Computed values

MgSc2HfN4 in P2/m by HSE06 + SOC → σ/τ at zero doping and T = 600 K 0.0045 ×10¹⁸ per Ω m s, σ/τ at zero doping and T = 900 K 0.093 ×10¹⁸ per Ω m s
WMo3Se8 in P-6m2 by r2SCAN and r2SCAN+rVV10 (remark: signs depend on the cell's orientation) → linear electrooptic coefficient r22 (ionic term) -0.01 pm/V